DFT (PBEsol) gives Cs$_{2}$GeCS (#187) (remark: doubtful) a density of states within about 0.2 eV of the Fermi level of 0.594 states/eV per atom. r2SCAN meta-GGA gives the L10 NiFe(110) surface (#123) (5.2 Å thick layer) a density of states within about 0.2 eV of the Fermi level of 0.872 states/eV per atom, a spin polarisation near the Fermi level of -60.30 % and a largest spin moment on one atom of 3.138 μB. r²SCAN+rVV10 gives the (11-20) surface of HfTiVN3 (P3m1) (7.7 Å film) (remark: doubtful) a density of states within about 0.2 eV of the Fermi level of 0.587 states/eV per atom. PBE+D3(BJ) gives a sheet of 1T-VTe2 (P-3m1) (3 layers) a density of states within about 0.2 eV of the Fermi level of 0.662 states/eV per atom, a spin polarisation near the Fermi level of -4.24 % and a largest spin moment on one atom of 0.708 μB. DFT (PBEsol) predicts that the (11-20) surface of PdNiIn3 (P3m1) (6.7 Å film) has a density of states within about 0.2 eV of the Fermi level of 0.479 states/eV per atom. DFT (PBEsol) predicts that the WMo(100) surface (#65) (11.0 Å thick layer) has a density of states within about 0.2 eV of the Fermi level of 0.872 states/eV per atom. PW91 gives the HfTiSi$_{2}$(110) surface (#11) (12.0 Å thick layer) a density of states within about 0.2 eV of the Fermi level of 0.637 states/eV per atom. DFT (PBE) gives the (010) surface of ZrW2TiC4 (C2/m) (4.7 Å film) a density of states within about 0.2 eV of the Fermi level of 0.507 states/eV per atom.